* SiMe3(NMe2) adsorbed on α-cristobalite SiO2(101) with 4.9 OCH3 per nm², coverage 0.61 per nm², reacted: split into SiC3H9 (on O) and C3H9N (with CH3 from the surface, unbound), 1 Si-N bond opened: rev-vdW-DF2//r2SCAN+rVV10 (remark: not checked against measurements; other products may be lower) adsorption energy of the reacted state relative to the gas-phase molecule (negative if exothermic) -1.58 eV
* N2H4* + Br* → NH2NH* + HBr* over Mo(321) at an Br precoverage of 6.3 per nm², 1.11 nm² cell: harmonic transition-state theory on rev-vdW-DF2 (remark: this method missed its lab check on clean surfaces' barriers; the layer rearranges into a higher form than its reference, and a lower one may exist) log10 of the forward rate coefficient in s⁻¹ per surface site at 200 °C, for unit coverages of the reactants -4.1, log10 of the forward rate coefficient in s⁻¹ per surface site at 300 °C, for unit coverages of the reactants -1.0, log10 of the forward rate coefficient in s⁻¹ per surface site at 400 °C, for unit coverages of the reactants 1.1, log10(k_rev/s⁻¹) at 300 °C, per site at unit coverages 6.6
* the gas-phase dissociation Zr(OMe)4(NCMe)⁻ (rearranged) → Zr(OMe)3(NCMe) + OCH3⁻, NCMe: acetonitrile: ωB97M-V//ωB97X-D3(BJ) (remark: not checked against measurements; the ion may have a lower form) dissociation energy at 0 K 2.91 eV
* missing As atom with added O near the Al2O3-on-Ga-terminated-GaAs(001) interface, 1.7 Å into the GaAs from interface 1, the upper cation-terminated (001) face of GaAs against Al2O3: TASK (remark: one site in one model; shallow levels aren't counted) equilibrium trap charge state with the Fermi level at E_v of GaAs 1 e, stable defect charge state at E_F = E_C of GaAs -1 e
* amorphous In-Zn oxide (In:Zn = 1:2), O atom (bonded to 1 In and 3 Zn at 1.92 to 2.13 Å), defect-free, quenched sample 7: HSE06 on r2SCAN geometries (remark: such values missed their lab check; a learned potential made the glass) NQCC C_Q for ¹⁷O -1.14 MHz
* ferroelectric orthorhombic HfO2, O_{i}–O_{i} pair, charge +1, spin 1/2, about C1 symmetry, nucleus: O with 1 O at 1.32 Å and 2 Hf at 2.15 to 2.18 Å, part of the defect and with the most spin: PBEsol on HSE06 geometries (remark: this charge is never the stable one; the electron may be partly the host's own) ¹⁷O A_iso -19.9 MHz, uniaxial hyperfine constant b of the oxygen-17 nucleus (A∥ = a + 2b) -71.3 MHz, local spin population from Voronoi analysis 0.401 electrons
* Mo3Al (space group Pm-3n), He_{i} center, most stable site, He taken from He gas: r2SCAN+rVV10 on rescaled r2SCAN geometries (remark: not checked against measurements) E_sol (no ZPE) 5.08 eV, ΔE_sol (with r2SCAN ZPE correction) 5.18 eV
* the reaction N2H4* → 2 NH2* on Ir(211) precovered with 9.1 NH per nm², 1.09 nm² cell: harmonic transition-state theory on optB88-vdW//rev-vdW-DF2 (remark: the same calculation in rev-vdW-DF2 missed its lab check on clean surfaces' barriers; the barrier may be too high, as the path starts above the reactants' lowest state; the saddle has no imaginary mode on a rigid slab; the layer rearranges into a higher form than its reference, and a lower one may exist; the barrier may be too low, as DFT didn't follow the whole path; any barrier to entering the layer is left out) log₁₀ of the reaction probability per gas-surface collision at 300 °C, without blocking by the layer -1.7